{"compound": "hafnium monosulfide", "space_group": "P6_3/mmc", "method": "PBEsol", "Debye temperature derived from elastic moduli [K]": 405.5}
{"compound": "Sr5CaCd4", "space_group": "P4/mmm", "system": "+2% biaxial strain in (001), no Poisson relaxation", "method": "SevenNet-0 (machine-learned potential)", "E(ε) − E(0) [meV/atom]": 4.149, "average in-plane stress (σxx + σyy)/2 (tensile > 0) [GPa]": 0.873}
{"compound": "barium aluminum niobate", "space_group": "Fm-3m", "method": "rSCAN", "calculated band gap [eV]": 3.54}
{"compound": "TaNbC2", "space_group": "P-6m2", "system": "P = 5 GPa", "method": "WC", "electronic density of states near the Fermi level (within about 0.2 eV) [states/eV per atom]": 0.400, "mean carrier speed at the Fermi energy [10⁵ m/s]": 4.443}
{"compound": "Gd2CoAl4Pb2", "space_group": "I4/mmm", "method": "PBEsol", "electronic density of states near the Fermi level (within about 0.2 eV) [states/eV per atom]": 0.376, "spin polarization around the Fermi energy [%]": -35.16, "largest local magnetic moment (spin contribution) [μB]": 6.782}
{"compound": "Rh2Sn3Pb", "space_group": "Fmm2", "method": "r²SCAN", "Debye temperature derived from elastic moduli [K]": 261.8}
{"compound": "C18H12N2O2", "space_group": "C2", "system": "P = 2 GPa", "method": "rVV10", "remark": "without LO-TO splitting", "maximum zone-center phonon frequency (no LO-TO splitting) [cm^-1]": 3182}
{"compound": "Nb7Mo", "space_group": "I4/mmm", "method": "r²SCAN", "volume [Å3/atom]": 17.6}